Simulation summary

Task: estimate the GW (G0W0@PBE) result for rock-salt MgS [Fm-3m] (shear strain of +4.5% between the [110] and [001] directions).
Answer: theoretical band gap 3.93 eV

Q: What does WC give for Ag (external pressure of 6 GPa) (remark: doubtful)?
A: The density of states within about 0.2 eV of the Fermi level is 0.256 states/eV per atom.

Q: What does PBE give for ordered Ga0.5Al0.5P [P-4m2]?
A: The volume is 20.9 Å³/atom.

Q: What does PET-OMAD-S (machine-learned potential) give for Au3RhMg4 [Im-3m]?
A: The energy of mixing from MgRh and MgAu in the Pm-3m structure is 0.557 meV/atom.

Q: What does PBEsol give for VTi2CN2 [I4mm]?
A: The bulk modulus is 300 GPa.

Task: estimate the PBEsol+D3(BJ) result for CaZn5 [P6/mmm].
Answer: volume 16.0 Å³/atom

Q: What does PBEsol give for half-Heusler PtHfGe (-1% (110) biaxial strain)?
A: The shear modulus (Hill average) is 66.96 GPa, the Young's modulus (Hill average) is 177.9 GPa, the energy relative to the unstrained cell is 3.810 meV/atom, the mean in-plane stress, positive in tension is -2.886 GPa and the Poisson's ratio (Hill average) is 0.329.

Task: estimate the GW (G0W0@PBE) result for K2S [Fm-3m] (external pressure of 8 GPa).
Answer: theoretical band gap 4.78 eV

Q: What does WC give for Cs2NaBiCl6 [Fm-3m] (remark: doubtful: it includes the strain energy of another functional's geometry)?
A: The formation energy is -1.66 eV/atom.

Task: estimate the PET-OMAD-S (machine-learned potential) result for AlTaWTi [F-43m].
Answer: formation energy -0.09 eV/atom

Q: What does PBEsol give for InTi2C MAX phase?
A: The resistivity at 300 K is 11.7 μΩ cm.
Experimentally, InTi2C (P63/mmc) has a resistivity of 20 μΩ cm (300 K).

Q: What does HSE06 give for tetragonal TiPbO3 [P4mm] (external pressure of 10 GPa)?
A: The theoretical smallest direct gap is 2.817 eV.